Simulation summary

HfSiO4 (Cmmm); HSE06; density: 7.465 g/cm³; mean distance to the nearest neighbour: 1.840 Å; lattice constant a: 6.297 Å; lattice constant b: 6.492 Å; lattice constant c: 2.945 Å; mean distance from the Si site to its 6 nearest neighbours: 1.834 Å; vs experiment: HfSiO4 (hafnon, zircon type, I41/amd): density 7 g/cm³
VAu (P4/mmm); r2SCAN; density: 13.53 g/cm³; mean distance from the Au site to its 12 nearest neighbours: 2.783 Å
Fe7Co2Al3 (#8); PBEsol; density: 7.253 g/cm³; mean distance to the nearest neighbour: 2.418 Å; lattice constant a: 13.24 Å; lattice constant b: 3.989 Å; lattice constant c: 5.653 Å; β of the conventional cell: 115.2 °
Ta2Pt2GeSi (#26); r2SCAN; density: 15.20 g/cm³; mean distance to the nearest neighbour: 2.482 Å; lattice constant a: 3.823 Å; lattice constant b: 7.513 Å; lattice constant c: 6.486 Å; mean distance from the Pt site to its 4 nearest neighbours: 2.465 Å
TiMo2S4Te2 (#156); r²SCAN+D3(BJ); density: 5.435 g/cm³; mean distance to the nearest neighbour: 2.523 Å; lattice constant a: 3.327 Å; lattice constant c: 19.87 Å; mean distance from the Ti site to its 6 nearest neighbours: 2.434 Å
CaSrSc4O8 (#162); HSE06; density: 3.151 g/cm³; mean distance to the nearest neighbour: 2.062 Å; lattice constant a: 5.746 Å; lattice constant c: 8.027 Å; mean distance from the Ca site to its 12 nearest neighbours: 3.153 Å
Na2O (#136); PBEsol; density: 2.074 g/cm³; mean distance to the nearest neighbour: 2.284 Å; lattice constant a: 5.224 Å; lattice constant c: 3.636 Å; mean distance from the Na site to its 3 nearest neighbours: 2.295 Å; vs experiment: Na2O (Fm-3m): density 2.39 g/cm³ (298 K)
CdGaSiN3 (#9); r2SCAN; density: 5.947 g/cm³; mean distance to the nearest neighbour: 1.856 Å; lattice constant a: 9.743 Å; lattice constant b: 5.642 Å; lattice constant c: 5.125 Å; β of the conventional cell: 90.02 °
NbNi2Si3 (#160); r2SCAN; density: 5.809 g/cm³; mean distance to the nearest neighbour: 2.337 Å; lattice constant a: 3.804 Å; lattice constant c: 20.16 Å; mean distance from the Nb site to its 10 nearest neighbours: 2.667 Å
TaCr2C2 (#166); r2SCAN; density: 9.769 g/cm³; mean distance to the nearest neighbour: 2.018 Å; lattice constant a: 2.976 Å; lattice constant c: 20.54 Å; mean distance from the Cr site to its 3 nearest neighbours: 1.969 Å
YSc2GaN4 (#1), P1 ordering, 50% unlike pairs; HSE06; density: 5.350 g/cm³; mean distance to the nearest neighbour: 2.159 Å; lattice constant a: 5.530 Å; lattice constant b: 6.396 Å; lattice constant c: 6.482 Å
Ni2MnSb (#221), (001) biaxial strain, ε = -3.6%; PBEsol; density: 8.984 g/cm³; mean distance to the nearest neighbour: 2.518 Å; shortest distance from Ni to its first shell of neighbours: 2.423 Å; longest distance from Ni to its first shell of neighbours: 2.945 Å; strain normal to the (001) plane: 5.872 %
VFe4AlSi2 (R3m), R3m order with 50% unlike pairs; r2SCAN; density: 6.926 g/cm³; mean distance to the nearest neighbour: 2.376 Å
Ti2InTe4 (#10); r2SCAN; density: 5.512 g/cm³; mean distance to the nearest neighbour: 2.864 Å; lattice constant a: 6.669 Å; lattice constant b: 3.850 Å; lattice constant c: 8.460 Å; β of the conventional cell: 91.17 °
YCoGeSi (#63); r2SCAN; density: 6.179 g/cm³; mean distance to the nearest neighbour: 2.462 Å; lattice constant a: 4.042 Å; lattice constant b: 16.47 Å; lattice constant c: 4.014 Å; mean distance from the Co site to its 5 nearest neighbours: 2.289 Å
Y4Co2InGa3 (#8), under uniaxial strain of +3% in the [010] direction; r2SCAN; density: 6.289 g/cm³; mean distance to the nearest neighbour: 2.665 Å
MgCuSe2 (#187); PBEsol; density: 4.706 g/cm³; mean distance to the nearest neighbour: 2.511 Å; lattice constant a: 4.349 Å; lattice constant c: 5.296 Å; mean distance from the Cu site to its 5 nearest neighbours: 2.566 Å
RhGe2 (#225); r2SCAN; density: 8.083 g/cm³; mean distance to the nearest neighbour: 2.549 Å; lattice constant a: 5.886 Å; mean distance from the Ge site to its 4 nearest neighbours: 2.549 Å
FeCo2Cd (P4/mmm); PBEsol; density: 9.345 g/cm³; mean distance to the nearest neighbour: 2.584 Å; lattice constant a: 3.823 Å; lattice constant c: 3.478 Å; mean distance from the Cd site to its 14 nearest neighbours: 2.746 Å
AgAlS2 (#84); HSE06; density: 2.710 g/cm³; mean distance to the nearest neighbour: 2.298 Å; lattice constant a: 6.431 Å; lattice constant c: 5.896 Å; mean distance from the Ag site to its 2 nearest neighbours: 2.391 Å; vs experiment: AgAlS2 (chalcopyrite, I-42d): density 3.94 g/cm³
AgZnAs (#186); PBEsol; density: 6.954 g/cm³; mean distance to the nearest neighbour: 2.478 Å; lattice constant a: 4.442 Å; lattice constant c: 6.935 Å; mean distance from the Ag site to its 6 nearest neighbours: 2.621 Å
Hg2Tl4SeTe (#10); PBEsol; density: 9.730 g/cm³; mean distance to the nearest neighbour: 3.105 Å; lattice constant a: 6.723 Å; lattice constant b: 4.720 Å; lattice constant c: 8.347 Å; β of the conventional cell: 113.3 °
AlIn5N5As (P-6m2); r²SCAN+D3(BJ); density: 6.199 g/cm³; mean distance to the nearest neighbour: 2.149 Å; lattice constant a: 3.812 Å; lattice constant c: 15.88 Å; mean distance from the In site to its 3 nearest neighbours: 2.201 Å
VW4S9Te (#160); r²SCAN+D3(BJ); density: 7.216 g/cm³; mean distance to the nearest neighbour: 2.419 Å; lattice constant a: 3.206 Å; lattice constant c: 93.28 Å; mean distance from the V site to its 6 nearest neighbours: 2.362 Å
Sc3Cu2Ag3 (P-62m); r2SCAN; density: 6.761 g/cm³; mean distance to the nearest neighbour: 2.727 Å; lattice constant a: 7.060 Å; lattice constant c: 3.332 Å; mean distance from the Cu site to its 9 nearest neighbours: 2.725 Å
GeI4 (#121); r²SCAN+D3(BJ); density: 4.386 g/cm³; mean distance to the nearest neighbour: 2.519 Å; lattice constant a: 6.227 Å; lattice constant c: 11.33 Å; mean distance from the Ge site to its 4 nearest neighbours: 2.519 Å; vs experiment: GeI4 (Pa-3): density 4.4 g/cm³
Ba3La3LuO9 (#146); PBEsol; density: 6.444 g/cm³; mean distance to the nearest neighbour: 2.360 Å; lattice constant a: 6.208 Å; lattice constant c: 26.58 Å; mean distance from the Lu site to its 6 nearest neighbours: 2.270 Å
AlGa2N3 (#164); r²SCAN+D3(BJ); density: 3.752 g/cm³; mean distance to the nearest neighbour: 1.823 Å; lattice constant a: 3.157 Å; lattice constant c: 21.37 Å; mean distance from the Ga site to its 3 nearest neighbours: 1.823 Å
Sr2CaTl2As4 (#12); r2SCAN; density: 6.119 g/cm³; mean distance to the nearest neighbour: 2.864 Å; lattice constant a: 16.36 Å; lattice constant b: 4.377 Å; lattice constant c: 7.339 Å; β of the conventional cell: 107.4 °
Hf4NbMoSe6Te6 (#1); rVV10; density: 7.180 g/cm³; mean distance to the nearest neighbour: 2.682 Å; lattice constant a: 7.552 Å; lattice constant b: 7.584 Å; lattice constant c: 10.03 Å; mean distance from the Mo site to its 6 nearest neighbours: 2.758 Å
SrCu3Si4O12 (#204); r2SCAN; density: 5.654 g/cm³; mean distance to the nearest neighbour: 1.876 Å; lattice constant a: 6.995 Å; mean distance from the Si site to its 6 nearest neighbours: 1.817 Å
CsRbIn2Br4 (#1); r2SCAN; density: 3.933 g/cm³; mean distance to the nearest neighbour: 3.089 Å; lattice constant a: 8.717 Å; lattice constant b: 9.422 Å; lattice constant c: 12.75 Å